We ran r²SCAN+rVV10 on Ca2 Li4 Mg1 N6 Si2 (C2/m, No. 12) and found that its average volume per atom is 10.6 Å3/atom.

We ran DFT-r2SCAN on AgSe2 (Pa-3) and found that its shear modulus is 18 GPa and its Young's modulus E is 49 GPa.

When Bi1 Pt1 Sb1 (P213, No. 198) is calculated with DFT-PBEsol, the ρ_calc is 12.19 g/cc, the E_hull (compound itself excluded from the hull) is 10 meV per atom and the total DOS at the Fermi energy is 0.22 per eV per atom.

We ran DFT-r2SCAN on a (111) slab of Cd2 Nb2 O7 (Fd-3m, No. 227) and found that its specific surface energy is 1.23 J m⁻².

When Hf1 N3 Sc2 (Immm, No. 71) is calculated with DFT-r2SCAN, the average volume per atom is 11.4 Å3/atom.

When a (001) slab of inverse trirutile Cr2WO6 (P42/mnm, No. 136) is calculated with DFT-r2SCAN, the r²SCAN ΔE_ads(O) is 0.88 eV, the OH adsorption energy using the regularized-restored SCAN (r²SCAN) functional is -0.23 eV and the r2SCAN adsorption energy of O relative to that of OH is 1.10 eV.

We ran DFT-r2SCAN on the (001) surface of MgHf4N5 (I4/m) (remark: on (001), O next to Hf, H to Hf and N) and found that its r2SCAN activation energy for dissociation of adsorbed H2O is 0.16 eV and its r²SCAN transition state energy for dissociative chemisorption of H2O is -0.531 eV.

When the (001) surface of CaLu2O4 (Pnma) is calculated with DFT-r2SCAN, the valence band maximum below the vacuum level is 5.60 eV.